Relaxed structures from a DFT study of interstitial Zn at the As core of the perfect 60° dislocation in GaAs (F-43m)

They can include metastable forms and reference structures, such as a clean host or a free molecule. Learned potentials proposed many of the starting structures, and made any amorphous part.

The defect in the dipole's cell (As288Ga288Zn, charge -2), relaxed in r2SCAN:
577
Lattice="18.9511 -19.7375 -0.8986 22.6495 19.7375 0.508 0 0 16.0337" pbc="T T T"
As 24.841 -0.44 -0.213
As 23.034 -3.722 0.034
Ga 18.35 -2.889 0.03
Ga 25.335 -2.877 0.03
As 11.209 -0.885 0.038
As 16.113 -3.765 0.137
As 20.639 -16.884 0.193
Ga 23.03 -16.063 0.198
As 23.202 -13.589 0.225
Ga 25.572 -12.796 0.244
As 25.622 -10.292 0.23
Ga 20.945 -9.471 0.224
As 20.891 -7.009 0.176
As 27.962 -6.913 0.21
Ga 16.28 -6.201 0.242
Ga 23.196 -6.186 0.152
As 30.34 -3.434 0.195
Ga 16.127 -16.045 0.258
As 16.284 -13.591 0.321
Ga 18.595 -12.76 0.259
As 18.639 -10.305 0.269
Ga 27.964 -9.432 0.266
Ga 30.303 -5.993 0.274
Ga 14.075 -9.468 0.398
As 14.012 -7.044 0.42
Ga 11.642 -3.225 0.408
As 11.789 -10.279 0.511
Ga 32.87 -2.74 0.492
Ga 9.454 -6.392 0.62
As 40.394 -0.449 0.644
As 7.144 -7.072 0.709
As 9.413 -4.013 0.736
As 33.497 -0.319 0.736
Ga 35.904 0.444 0.686
Ga 5.116 -2.886 0.843
As 36.461 2.866 0.83
As 5.428 -0.445 0.946
Ga 1.165 0.424 1.027
Ga 7.719 0.413 0.952
As 8.653 2.716 1.028
Ga 32.144 3.974 1.004
Ga 34.451 7.052 0.957
As 29.907 3.116 1.14
As 32.138 6.363 1.055
Ga 27.563 7.069 1.233
As 27.518 9.485 1.247
Ga 29.81 10.266 1.152
As 11.322 5.882 1.254
As 25.317 6.181 1.35
Ga 13.563 6.923 1.335
As 13.663 9.453 1.277
Ga 15.997 10.273 1.348
Ga 22.97 10.272 1.343
Ga 25.312 13.575 1.323
Ga 25.451 3.738 1.413
As 18.418 6.15 1.415
Ga 20.716 6.976 1.403
As 20.67 9.438 1.373
As 23.012 12.726 1.367
As 16.06 12.763 1.35
Ga 18.415 13.554 1.389
As 18.601 16.018 1.446
As 25.454 16.02 1.391
Ga 20.971 16.854 1.448
Ga 11.316 2.425 1.52
As 16.295 2.834 1.514
As 23.222 2.853 1.512
Ga 18.581 3.68 1.508
As 14.439 -0.505 1.62
Ga 16.685 0.369 1.694
Ga 23.639 0.415 1.747
As 21.392 -0.451 1.772
As 28.283 -0.357 1.78
Ga 21.81 -2.893 2.007
As 19.537 -3.727 2.052
As 26.614 -3.658 2.077
Ga 14.939 -2.879 2.103
Ga 28.955 -2.771 2.129
Ga 30.272 0.911 2.066
As 17.199 -16.896 2.248
Ga 19.543 -16.045 2.21
Ga 22.059 -12.758 2.229
As 22.109 -10.289 2.227
Ga 24.441 -9.47 2.222
As 17.437 -7.028 2.238
As 24.402 -6.99 2.17
Ga 19.714 -6.181 2.17
Ga 26.725 -6.14 2.194
Ga 10.791 0.124 2.243
As 19.723 -13.585 2.254
Ga 15.191 -12.733 2.339
As 29.118 -10.286 2.291
Ga 17.5 -9.471 2.276
As 31.478 -6.878 2.311
As 15.211 -10.3 2.376
Ga 12.867 -6.215 2.448
Ga 10.645 -9.498 2.54
Ga 33.853 -6.12 2.452
As 12.743 -3.786 2.476
As 34.007 -3.635 2.503
As 10.614 -7.095 2.605
Ga 36.439 -2.865 2.562
Ga 6.054 -6.208 2.73
As 36.955 -0.435 2.678
Ga 39.336 0.411 2.664
As 6.104 -3.793 2.833
Ga 8.393 -3.037 2.753
Ga 32.57 0.733 2.785
As 8.563 -0.625 2.919
Ga 35.466 3.792 2.855
As 35.546 6.215 2.938
As 2.224 -0.438 3.021
As 33.175 3.089 2.977
Ga 4.629 0.355 3.121
As 5.2 2.805 3.098
Ga 7.645 3.584 3.085
As 7.796 6.093 3.146
Ga 10.191 6.926 3.135
Ga 31.003 7.126 3.082
As 30.972 9.527 3.138
Ga 28.765 3.912 3.162
As 28.725 6.319 3.222
As 14.924 6.199 3.344
As 24.111 9.449 3.341
Ga 12.491 10.328 3.253
Ga 26.39 10.299 3.268
As 26.41 12.728 3.311
As 12.873 2.827 3.444
As 26.606 2.915 3.425
As 21.89 6.155 3.415
Ga 17.235 7.003 3.401
Ga 24.164 7.002 3.359
As 17.199 9.473 3.361
Ga 19.519 10.275 3.377
As 19.569 12.737 3.391
Ga 21.893 13.561 3.384
As 22.069 16.014 3.443
Ga 24.399 16.876 3.422
As 19.789 2.852 3.544
Ga 15.111 3.733 3.488
Ga 22.053 3.699 3.503
Ga 20.187 0.403 3.733
Zn 13.612 0.477 3.66
Ga 27.053 0.499 3.731
As 17.937 -0.447 3.764
As 24.839 -0.436 3.796
As 23.031 -3.718 4.04
Ga 18.35 -2.881 4.035
Ga 25.331 -2.874 4.038
As 16.113 -3.754 4.12
As 20.648 -16.886 4.203
Ga 23.041 -16.056 4.192
As 23.209 -13.583 4.229
Ga 25.582 -12.791 4.234
As 25.622 -10.291 4.236
Ga 20.945 -9.468 4.227
As 20.889 -7.006 4.18
As 27.962 -6.916 4.225
Ga 16.286 -6.188 4.237
Ga 23.195 -6.183 4.158
As 30.338 -3.434 4.204
Ga 16.126 -16.044 4.265
As 16.284 -13.589 4.327
Ga 18.594 -12.756 4.263
As 18.638 -10.3 4.273
Ga 27.962 -9.438 4.281
Ga 30.302 -5.993 4.286
Ga 14.079 -9.473 4.391
As 14.025 -7.051 4.407
As 11.791 -10.277 4.515
Ga 11.651 -2.898 4.537
Ga 32.869 -2.74 4.502
Ga 9.48 -6.277 4.622
As 11.53 -0.452 4.613
As 7.173 -7.014 4.715
As 9.462 -3.87 4.723
As 40.401 -0.448 4.66
As 33.495 -0.318 4.744
Ga 35.904 0.444 4.694
As 36.46 2.866 4.838
Ga 5.081 -2.835 4.854
As 5.831 -0.548 5.003
Ga 1.177 0.416 5.039
Ga 9.251 0.407 5.028
Ga 32.141 3.976 5.011
Ga 34.45 7.054 4.962
As 9.022 2.855 5.078
As 29.905 3.118 5.148
As 32.138 6.364 5.062
As 11.353 6.154 5.228
Ga 27.572 7.089 5.244
Ga 29.828 10.313 5.162
Ga 11.468 3.679 5.252
Ga 13.701 6.964 5.335
As 13.678 9.478 5.286
As 27.536 9.51 5.256
Ga 25.312 13.566 5.335
Ga 25.456 3.747 5.424
As 18.424 6.16 5.422
As 25.326 6.193 5.36
Ga 20.72 6.983 5.416
As 20.671 9.442 5.383
Ga 16.014 10.286 5.359
Ga 22.97 10.273 5.355
As 23.012 12.723 5.379
As 16.066 12.771 5.363
Ga 18.422 13.559 5.402
As 25.453 16 5.407
As 16.339 2.829 5.52
As 23.227 2.86 5.525
Ga 18.607 3.695 5.542
As 18.608 16.021 5.46
Ga 20.98 16.856 5.464
As 14.707 -0.569 5.662
As 21.389 -0.446 5.788
As 28.281 -0.357 5.787
Ga 16.857 0.392 5.813
Ga 23.637 0.42 5.758
Ga 21.811 -2.887 6.016
As 19.54 -3.728 6.056
As 26.612 -3.658 6.086
Ga 28.953 -2.772 6.138
Ga 30.269 0.912 6.07
Ga 19.543 -16.041 6.208
Ga 22.06 -12.755 6.23
As 22.107 -10.286 6.233
Ga 24.439 -9.471 6.229
As 17.435 -7.022 6.241
As 24.401 -6.99 6.177
Ga 19.714 -6.18 6.176
Ga 26.723 -6.14 6.205
Ga 15.014 -2.935 6.161
As 17.2 -16.895 6.254
As 19.723 -13.582 6.257
Ga 15.19 -12.729 6.342
As 29.123 -10.308 6.311
Ga 17.497 -9.465 6.279
As 31.476 -6.887 6.322
As 15.209 -10.296 6.378
Ga 12.89 -6.251 6.433
As 12.804 -3.84 6.442
Ga 10.643 -9.486 6.534
Ga 33.85 -6.124 6.463
As 34.004 -3.638 6.513
As 10.617 -7.082 6.59
Ga 36.436 -2.866 6.571
As 36.952 -0.436 6.687
Ga 39.335 0.411 6.672
Ga 6.075 -6.196 6.751
As 6.129 -3.774 6.822
Ga 8.426 -3.063 6.788
Ga 12.746 0.267 6.801
Ga 32.565 0.734 6.79
Ga 4.69 0.348 6.932
Ga 35.463 3.794 6.859
As 35.545 6.216 6.942
As 2.265 -0.44 7.024
As 33.173 3.088 6.982
As 5.249 2.802 7.059
Ga 7.714 3.576 7.085
As 7.79 6.085 7.143
Ga 31.004 7.13 7.088
As 30.973 9.531 7.143
As 9.065 -0.719 7.169
As 12.636 2.74 7.249
Ga 28.766 3.914 7.171
As 28.726 6.321 7.23
Ga 10.163 6.9 7.242
Ga 12.495 10.317 7.272
Ga 26.399 10.309 7.279
As 26.427 12.739 7.322
As 26.607 2.917 7.435
Ga 15.003 3.578 7.448
As 14.884 6.088 7.369
As 21.895 6.16 7.426
Ga 17.205 6.943 7.413
Ga 24.169 7.008 7.37
As 17.177 9.429 7.372
As 24.119 9.455 7.351
Ga 19.502 10.251 7.388
As 19.562 12.719 7.403
Ga 21.889 13.553 7.395
Ga 24.412 16.877 7.427
Ga 22.065 3.705 7.522
As 22.076 16.009 7.458
As 19.807 2.849 7.566
Ga 27.055 0.501 7.739
As 18.009 -0.457 7.849
As 24.84 -0.434 7.806
Ga 20.238 0.406 7.788
As 23.033 -3.717 8.047
Ga 25.333 -2.871 8.047
Ga 18.372 -2.899 8.055
As 20.659 -16.881 8.195
Ga 23.061 -16.066 8.163
As 23.208 -13.589 8.227
Ga 25.577 -12.797 8.244
As 25.619 -10.296 8.242
Ga 20.941 -9.464 8.232
As 20.889 -7.004 8.186
As 27.961 -6.926 8.234
Ga 23.194 -6.181 8.164
As 16.143 -3.784 8.18
As 30.335 -3.44 8.212
Ga 16.118 -16.041 8.264
As 16.283 -13.59 8.328
Ga 18.592 -12.752 8.264
As 18.636 -10.298 8.275
Ga 27.962 -9.45 8.298
Ga 16.298 -6.209 8.259
Ga 30.3 -6.001 8.296
Ga 14.081 -9.479 8.399
As 14.031 -7.061 8.414
As 11.208 -0.628 8.421
As 11.789 -10.273 8.514
Ga 11.693 -3.01 8.462
Ga 32.862 -2.743 8.509
Ga 9.482 -6.343 8.633
As 7.171 -7.043 8.728
As 9.488 -3.96 8.736
As 40.409 -0.449 8.662
As 33.485 -0.32 8.75
Ga 35.891 0.445 8.696
As 36.454 2.866 8.842
Ga 5.172 -2.866 8.867
As 5.689 -0.442 9.03
Ga 1.191 0.423 9.022
Ga 32.143 3.975 9.018
Ga 34.449 7.057 8.966
Ga 8.104 0.362 9.102
As 8.829 2.746 9.144
As 32.138 6.364 9.067
As 29.908 3.116 9.155
Ga 29.822 10.29 9.173
Ga 11.384 3.396 9.291
As 11.326 5.97 9.266
Ga 13.658 6.892 9.348
Ga 27.569 7.08 9.254
As 13.658 9.425 9.296
As 27.53 9.498 9.266
Ga 25.328 13.584 9.342
Ga 25.458 3.745 9.437
As 18.404 6.126 9.433
As 25.323 6.189 9.37
Ga 20.706 6.966 9.423
As 20.666 9.431 9.392
Ga 15.997 10.254 9.367
Ga 22.969 10.272 9.362
As 16.055 12.748 9.37
As 23.023 12.728 9.387
Ga 18.412 13.546 9.409
As 25.495 16.033 9.416
As 14.445 -0.642 9.509
As 16.249 2.779 9.514
As 23.23 2.855 9.541
Ga 18.545 3.652 9.528
As 18.602 16.012 9.467
Ga 20.975 16.853 9.468
Ga 16.638 0.308 9.75
As 21.423 -0.454 9.821
As 28.284 -0.358 9.795
Ga 23.66 0.419 9.782
Ga 21.824 -2.898 10.033
As 19.554 -3.737 10.078
As 26.613 -3.659 10.092
Ga 28.953 -2.772 10.146
Ga 30.271 0.911 10.082
Ga 19.531 -16.033 10.197
Ga 22.054 -12.75 10.23
As 22.103 -10.283 10.235
Ga 24.434 -9.466 10.233
As 24.399 -6.987 10.182
Ga 19.722 -6.189 10.191
Ga 26.722 -6.139 10.211
Ga 14.98 -2.916 10.177
As 17.191 -16.892 10.251
As 19.717 -13.575 10.259
Ga 15.193 -12.741 10.349
As 29.122 -10.343 10.317
Ga 17.504 -9.481 10.292
As 17.447 -7.042 10.257
As 31.472 -6.904 10.328
As 15.215 -10.312 10.381
Ga 12.883 -6.274 10.437
As 12.785 -3.87 10.444
Ga 10.645 -9.516 10.547
Ga 33.844 -6.135 10.47
As 33.998 -3.645 10.518
As 10.618 -7.12 10.607
Ga 36.428 -2.87 10.574
As 36.939 -0.437 10.686
Ga 39.315 0.416 10.658
Ga 6.075 -6.209 10.755
Ga 8.466 -3.097 10.789
Ga 32.568 0.734 10.801
As 6.159 -3.781 10.85
Ga 35.465 3.794 10.867
As 35.544 6.216 10.947
As 2.247 -0.428 11.029
Ga 4.636 0.42 11.037
As 33.175 3.088 10.99
As 9.067 -0.736 11.099
As 5.196 2.849 11.094
Ga 7.649 3.61 11.139
Ga 31.003 7.117 11.097
Ga 28.77 3.907 11.179
As 7.767 6.101 11.17
As 28.726 6.312 11.239
As 30.971 9.516 11.152
Ga 10.16 6.848 11.264
Ga 12.489 10.293 11.283
Ga 26.394 10.303 11.285
As 26.425 12.736 11.33
Ga 13.206 0.15 11.415
As 12.675 2.645 11.359
As 26.612 2.911 11.443
As 14.877 6.092 11.385
As 21.883 6.149 11.433
Ga 17.199 6.94 11.422
Ga 24.16 7 11.376
As 17.173 9.424 11.381
As 24.112 9.449 11.358
Ga 19.499 10.248 11.395
As 19.561 12.716 11.408
Ga 21.889 13.552 11.399
Ga 24.415 16.877 11.43
Ga 14.984 3.598 11.47
Ga 22.036 3.692 11.522
As 22.078 16.01 11.459
As 19.765 2.838 11.562
As 17.932 -0.473 11.782
As 24.854 -0.439 11.823
Ga 20.179 0.393 11.763
Ga 27.065 0.497 11.754
As 23.039 -3.725 12.064
Ga 18.361 -2.902 12.061
Ga 25.338 -2.877 12.059
As 20.61 -16.874 12.196
Ga 22.982 -16.024 12.179
As 23.193 -13.561 12.237
As 25.613 -10.274 12.247
Ga 20.945 -9.474 12.248
As 20.892 -7.013 12.202
As 27.962 -6.924 12.233
Ga 23.197 -6.189 12.179
As 16.138 -3.805 12.161
As 30.337 -3.439 12.217
Ga 16.127 -16.041 12.278
As 16.282 -13.587 12.344
Ga 18.594 -12.759 12.28
Ga 25.565 -12.764 12.267
As 18.637 -10.305 12.294
Ga 27.964 -9.447 12.299
Ga 16.296 -6.231 12.265
Ga 30.3 -5.999 12.299
Ga 14.086 -9.509 12.403
As 14.036 -7.097 12.406
As 11.163 -0.656 12.418
As 11.791 -10.291 12.529
Ga 11.653 -3.038 12.452
Ga 32.865 -2.741 12.516
Ga 9.477 -6.374 12.642
As 7.162 -7.058 12.735
As 40.367 -0.447 12.652
Ga 35.9 0.447 12.707
As 9.468 -3.993 12.758
As 33.492 -0.319 12.759
Ga 5.149 -2.868 12.872
As 36.461 2.869 12.851
Ga 1.122 0.434 13.006
Ga 32.144 3.969 13.028
Ga 34.451 7.043 12.978
As 5.678 -0.454 13.05
Ga 8.129 0.311 13.074
As 32.138 6.356 13.077
As 8.794 2.728 13.153
As 29.91 3.11 13.165
Ga 29.816 10.275 13.178
Ga 11.354 3.397 13.339
As 11.31 5.97 13.31
Ga 27.565 7.072 13.259
As 13.652 9.418 13.311
As 27.524 9.49 13.273
Ga 25.322 13.577 13.349
Ga 25.452 3.738 13.438
As 18.398 6.131 13.445
As 25.319 6.182 13.375
Ga 13.646 6.88 13.371
Ga 20.702 6.965 13.432
As 20.663 9.429 13.399
Ga 15.99 10.249 13.377
Ga 22.966 10.269 13.369
As 16.052 12.744 13.377
As 23.017 12.725 13.393
Ga 18.408 13.543 13.414
As 25.482 16.026 13.419
As 16.233 2.804 13.542
As 23.222 2.851 13.536
Ga 18.538 3.66 13.542
As 18.595 16.01 13.47
Ga 20.965 16.85 13.467
As 14.481 -0.609 13.581
Ga 16.695 0.351 13.729
As 21.39 -0.456 13.803
As 28.29 -0.361 13.808
Ga 23.638 0.413 13.776
Ga 21.814 -2.897 14.037
As 19.542 -3.736 14.084
As 26.617 -3.661 14.102
Ga 14.967 -2.971 14.137
Ga 30.276 0.908 14.096
Ga 19.538 -16.041 14.23
As 24.403 -6.992 14.197
Ga 19.716 -6.189 14.2
Ga 26.725 -6.141 14.217
Ga 28.958 -2.775 14.155
As 17.196 -16.894 14.27
As 19.719 -13.583 14.277
Ga 22.055 -12.758 14.257
As 22.107 -10.289 14.254
As 29.118 -10.317 14.316
Ga 17.499 -9.478 14.307
Ga 24.439 -9.471 14.254
As 17.438 -7.036 14.275
As 31.475 -6.887 14.332
Ga 15.191 -12.731 14.369
As 15.206 -10.297 14.409
Ga 12.893 -6.324 14.425
As 12.783 -3.928 14.407
Ga 33.847 -6.125 14.475
As 34.003 -3.638 14.525
Ga 10.64 -9.526 14.558
As 10.614 -7.131 14.621
Ga 36.433 -2.866 14.582
As 36.949 -0.435 14.699
Ga 39.33 0.413 14.684
Ga 6.063 -6.225 14.76
Ga 8.425 -3.121 14.791
Ga 32.574 0.734 14.812
As 6.124 -3.8 14.854
Ga 35.469 3.793 14.879
As 2.152 -0.428 15.002
Ga 4.489 0.444 14.969
As 33.178 3.089 15.002
As 35.546 6.215 14.963
As 5.128 2.855 15.068
Ga 7.558 3.649 15.099
Ga 31.001 7.111 15.104
As 8.911 -0.744 15.155
Ga 28.765 3.903 15.185
As 7.775 6.13 15.162
As 28.722 6.308 15.246
As 30.966 9.508 15.16
Ga 10.192 6.881 15.342
Ga 12.484 10.314 15.291
Ga 26.39 10.297 15.292
As 26.413 12.729 15.338
As 12.645 2.647 15.437
As 26.605 2.909 15.448
As 14.86 6.103 15.417
As 21.888 6.151 15.438
Ga 17.188 6.94 15.436
Ga 24.163 7 15.382
As 17.171 9.425 15.391
As 24.111 9.447 15.365
Ga 19.497 10.247 15.403
As 19.556 12.715 15.415
Ga 21.882 13.55 15.405
Ga 24.392 16.87 15.431
Ga 13.3 0.26 15.481
Ga 14.972 3.61 15.531
Ga 22.05 3.695 15.523
As 22.061 16.007 15.462
As 19.784 2.846 15.561
As 17.932 -0.457 15.783
Ga 20.183 0.399 15.763
Ga 27.055 0.495 15.756
